First-principles data

Ga2LaO6Y (space group P31m) was studied in r²SCAN, where its mass per unit volume equals 5.85 g/cm^3, its energy above the convex hull of competing phases equals 115 meV per atom and its atomisation energy per atom equals 5.97 eV per atom. Within r²SCAN, CuMgO3Y (space group R3m) is found to have a mass per unit volume of 4.43 g/cm^3 and an atomisation energy per atom of 5.71 eV per atom. Cs2AuBi (space group P42/m) was studied in r²SCAN, where its magnetization M equals 0.00 μB/atom. AlWO5 (space group Pmm2) was studied in r2SCAN+rVV10, where its calculated E_g equals 1.27 eV. Within r²SCAN, CuN4Sc2Ta (space group P21/c) is found to have a heat of formation of -1.47 eV per atom. Within r²SCAN, Cr3Ni3V (space group P21/m) (remark: the magnetic order is undecided) is found to have a magnetization M of 0.17 μB/atom. Within r²SCAN, O4Ra2Si (space group P213) is found to have a first-step mass uptake from ice of 13.2 %. The (331) surface of Co2TiGe (space group Fm-3m) was studied in r²SCAN, where its surface energy per unit area equals 2.40 J m⁻².